## bare, unpassivated amorphous HfO2, surface Hf atom (bonded to 6 O; 1.3 Å below the surface's top heavy atom; one of 2 alike)
r²SCAN on r²SCAN+rVV10 geometries results
remark: one small patch, and a learned potential made the glass
Bader atomic charge q(Hf) in the electronic ground state: 2.59 e
atoms-in-molecules (AIM) charge on Hf with the core vacancy present and its charge counted: 2.73 e
initial-state ΔBE(Hf 4f7/2) range across like atoms (max − min): 0.42 eV